Calculated properties

crystal  symmetry  system  method  remark  result  experiment
YNbSi4  I4/mmm, No. 139  -  MACE-MPA-0 (machine-learned potential)  -  C44 73.91 GPa  -
Ba2CaZr3O9  Cmmm, No. 65  -  r2SCAN  -  CBM effective mass 0.52 m_e  -
CsCl-type LuAu  -  -3% (111) biaxial strain  LDA  -  computed E_gap 0.00 eV  unstrained LuAu (CsCl type, Pm-3m): band gap 0 eV (a metal, no gap)
VCoSi  F-43m, No. 216  -  PET-OMat-S+D3(BJ) (machine-learned potential)  -  Voigt–Reuss–Hill shear modulus 97.77 GPa; VRH-averaged elastic modulus E 250.8 GPa; C11 321.2 GPa; C12 127.9 GPa; C44 98.53 GPa  -
NiZnGe2  P-3m1  -  PET-OMat-S (machine-learned potential)  -  formation energy -0.12 eV per atom  -
Sc2InAlN4  R3m  +0.5% biaxial strain in the (0001) plane  PBEsol  -  strain perpendicular to the (0001) plane -0.227 %  -
Sc3AlO6  R3  -  PBE  doubtful: it includes the strain energy of another functional's geometry  formation energy -3.35 eV per atom  -
Sn2AuIn  Fm-3m, No. 225  -  PBE  -  frequency of the lowest Γ-point optical mode (negative values denote imaginary frequencies) 38.71 cm⁻¹  -
Pt3CoGe2Si2  Pm, No. 6  -  MACE-MPA-0 (machine-learned potential)  -  cell volume per atom 15.1 Å^3/atom  -
γ′-Pt3Al  -  +0.8% (001) biaxial strain  r²SCAN+rVV10  -  density of states within about 0.2 eV of the Fermi energy 0.657 states/eV per atom; average vF 3.946 10⁵ m/s  -
Li2FeMn3O8  R3m, No. 160  -  PBEsol  doubtful  density of states within about 0.4 eV of the Fermi energy 0.314 states/eV per atom; spin polarisation of the electronic states near the Fermi level 11.20 %  -
GaB3N3Sb  Pmm2, No. 25  -  PBE+D3(BJ)  -  mass per unit volume 3.030 g/cm³; average distance from each atom to its closest neighbor 1.563 angstrom; unit-cell parameter a 2.625 angstrom; length of lattice vector b 6.646 angstrom; unit-cell edge length c 8.353 angstrom; Ga-site bond distance averaged over the first neighbor shell 2.001 angstrom  -